First-principles data

r2SCAN+U predicts that Rb₂PbNiF₆ (space group No. 225) has a TN of 8.3 K, a mean-field ordering temperature of 11 K, a Curie–Weiss temperature of -14 K and a total magnon bandwidth W_mag of 3.3 meV.

r²SCAN predicts that BaCaAu₂ (space group No. 194) has a reflectivity (450 nm) of 37 %, a reflectivity (550 nm) of 46 %, a reflectivity (633 nm) of 59 % and a reflectivity (650 nm) of 62 %.

r²SCAN gives Zr₄RuCu (space group No. 65) a DOS at the Fermi level of 0.57 per eV per atom.

r2SCAN+rVV10 gives Cu₂HgGeTe₂Se₂ (space group No. 5) a magnitude of e²qQ/h at the Ge site of 6.32 MHz, a highest-frequency Ge NQR line of 1.05 MHz, a principal EFG component Vzz at the Te site of 40.9 ×10²¹ V/m², a quadrupole asymmetry parameter for tellurium of 0.64, a principal EFG component Vzz at the Se site of 25.0 ×10²¹ V/m² and a quadrupole asymmetry parameter for selenium of 0.50.

r2SCAN+rVV10 gives RbGdZnSe₃ (space group No. 63) a me* along a of 2.8 m_e, an electron effective mass along c of 4.5 m_e and a me* along b of 12 m_e.

r²SCAN gives HfTiMoRh (space group P4mm) a DOS at the Fermi level of 0.78 per eV per atom.

r2SCAN + spin-orbit coupling predicts that Tl₃Ge₂Br₂Cl₅ (space group No. 139) has a r2SCAN Eg w/ SOC of 1.25 eV.

r²SCAN predicts that Hf₄ZrZn (space group No. 123) has an absorption cross section per unit volume of a small sphere in water from 400 to 700 nm of 16 μm²/μm³ and an absorption cross section per unit volume of a small sphere in water from 700 to 1350 nm of 5.7 μm²/μm³.

r2SCAN+rVV10 predicts that La₆PdSe₅ (space group No. 12) (remark: metallic, and in good metals electrons carry most of the heat) has a B/G of 2.22, a compressional wave velocity of 4.20 km/s, a transverse elastic wave velocity vt of 2.23 km/s, an average sound velocity of 2.49 km/s, a θD of 244 K and a theoretical minimum κL of 0.52 W m-1 K-1.

r²SCAN predicts that the 119Sn nuclear gamma resonance (NGR) spectrum of Ba₂SnTaO₆ (space group No. 87) has a chemical isomer shift of tin relative to SnO₂ or CaSnO₃ of 2.44 mm/s, a Mössbauer quadrupole splitting of tin of -0.03 mm/s, a principal EFG component Vzz at the Sn site of 0.42 ×10²¹ V/m² and a quadrupole asymmetry parameter for tin of 0.00.

r2SCAN shifted to the HSE06 gap gives CdBeSe2 (space group I-42d) an E_onset (direct absorption, α = 1/μm) of 2.86 eV, a calculated absorption onset energy minus bandgap of 0.10 eV, an E_onset (direct absorption, α = 10/μm) of 3.81 eV, a 589 nm absorption coefficient due to k-conserving transitions of 0.00 per μm and an ideal solar conversion efficiency of a 0.5 micron thick PV cell without phonon-assisted absorption of 6.3 %.

r²SCAN gives La₃Ag₂Al (space group No. 123) an interband contribution to ε2 at 0.5 eV of 54, an interband contribution to ε2 at 0.75 eV of 41, an interband contribution to ε2 at 1 eV of 34, an interband contribution to ε2 at 1.25 eV of 32, an interband contribution to ε2 at 1.5 eV of 30 and an interband contribution to ε2 at 2 eV of 16.